interstitial hydrogen near the interfaces of SiO2 with the two polar faces of GaN, 4.8 Å into the GaN from interface 2, the N face, (000-1), of GaN against SiO2, bonded to 1 N at charge +1, bonded to 3 Ga at charge -1 | HISS (remark: one site in one model; one charge is only metastable; the same calculation in HSE06 missed its lab check) | transition level above valence band of GaN (+1/0): 4.19 eV